{"formula": "free-standing Hf0.5Zr0.5O2 slab (parent phase: monoclinic P21/c, orientation: (110), cation layers: 8)", "case": "Hf and Zr in alternate planes, with 3 HF taken up on each face per 38 Å² cell", "xc": "r²SCAN+rVV10", "remark": "not checked against measurements; sensitive to the arrangement of H; the k-mesh can miss a band edge", "ionisation energy on the higher-vacuum-level side [eV]": 8.09, "ionisation potential referenced to the lower of the two faces' vacuum levels [eV]": 7.97, "χ (face with higher E_vac) [eV]": 3.60, "χ (surface with lower E_vac) [eV]": 3.48, "theoretical energy band gap (counting any surface states) [eV]": 4.5}